First-principles data

Compound, Theory, "Shortest interfacial C–Ir bond, adsorbate C to surface Ir [Å]", "Shortest interfacial O–Ir bond, adsorbate O to surface Ir [Å]", Longest C–C bond in the adsorbed species [Å], Longest intra-adsorbate C-H bond length [Å], r(C–O) within the adsorbate [Å]
adsorbed CH2CH(O)CHC on Ir(111), rev-vdW-DF2, 2.00, 1.97, 1.55, 1.11, 1.40